## HoScS₃ (No. 155)
r²SCAN+rVV10 results
remark: 4f moments left out
net magnetic moment: 0.0 μB per atom

## MgAu7Sb (Amm2)
r²SCAN+rVV10 results
net magnetic moment: 0.0 μB per atom

## Mo₂O₅ (No. 12)
r²SCAN+U results
net magnetic moment: 0.0 μB per atom

## Ni3S2 (R32)
r2SCAN meta-GGA results
net magnetic moment: 0.0 μB per atom

## LiBrF₄ (No. 84)
r2SCAN meta-GGA results
net magnetic moment: 0.0 μB per atom

## Sc₃Be₃Al₂B (No. 189)
DFT (PBE) results
net magnetic moment: 0.0 μB per atom

## Li₂MnAlH₆ (No. 164)
r2SCAN meta-GGA results
net magnetic moment: 0.0 μB per atom

## Fe2CoSn3 (Cmmm)
r2SCAN meta-GGA results
net magnetic moment: 1.1 μB per atom

## PmCd₄Zn₂ (No. 139)
r2SCAN meta-GGA results
remark: 4f moments left out
net magnetic moment: 0.0 μB per atom

## Mg₄Mo₃O₁₃ (No. 121)
DFT (PBE) results
net magnetic moment: 0.0 μB per atom

## Ca4TiSn3O12 (R3)
HSE06 hybrid DFT results
net magnetic moment: 0.0 μB per atom

## LiCoSi₂ (No. 225)
r2SCAN meta-GGA results
net magnetic moment: 0.0 μB per atom